First-principles data

diffusion of the Co self-interstitial along the coincidence interface of B20 CoSi(001) with Ti(0001), 6:15 coincidence cell, rotation angle 0°, Ti strained by 3.4% and -0.5% by DFT (PBEsol) (remark: the same calculation in r2SCAN missed its lab check; an idealized interface; not relaxed in its magnetic state; the interface was relaxed in a higher electronic state) -> defect segregation energy, E_seg, from the CoSi bulk to the boundary (negative for attraction) -5.08 eV